Simulation summary

With SevenNet-l3i5+D3(BJ) (machine-learned potential), we obtain for a 2D slab of 3R-tungsten disulfide (R3m) (number of layers: 3) a cleavage energy of 0.57 J/m2.
Calculations on a sheet of HfSnSe2Te2 (Pm) (1 layer) with PBE+D3(BJ) yield a cleavage energy of 0.35 J/m2.
Calculations on a sheet of 3R-MoS2 (R3m) (2 layers) with PBE+D3(BJ) yield a cleavage energy of 0.55 J/m2.
Calculations on a 2D slab of 4H-tin disulfide (1L nanosheet) with PET-OMAD-S+D3(BJ) (machine-learned potential) yield a cleavage energy of 0.49 J/m2.
Calculations on a 2D slab of SO$_{6}$I$_{2}$ (C2/c) (1L nanosheet) with MACE-MPA-0+D3(BJ) (machine-learned potential) yield a cleavage energy of 0.33 J/m2.
With rev-vdW-DF2, we obtain for a 2D slab of 2H-molybdenum ditelluride (number of layers: 2) a cleavage energy of 0.35 J/m2.
Calculations on a 2D slab of MnBiSbTe$_{4}$ (R3m) (1L nanosheet) with DFT (LDA) yield a cleavage energy of 0.28 J/m2.
Calculations on a 2D slab of SnSSe (P$\bar{3}$m1) (number of layers: 2) with PBE+D3(BJ) yield a cleavage energy of 0.35 J/m2.
With PBE+D3(BJ), we obtain for a sheet of HfSeS (P3m1) (2 layers) a cleavage energy of 0.42 J/m2.
With PBE+D3(BJ), we obtain for a 2D slab of BiSbTe$_{3}$ (R3m) (number of layers: 2) a cleavage energy of 0.47 J/m2.
With r2SCAN+D3(BJ), we obtain for a 2D slab of Bi$_{3}$SbTe$_{6}$ (Cm) (1L nanosheet) a cleavage energy of 0.32 J/m2.
Calculations on a 2D slab of TiMo$_{3}$Te$_{8}$ (Pm) (number of layers: 2) with PBE+D3(BJ) yield a cleavage energy of 0.70 J/m2.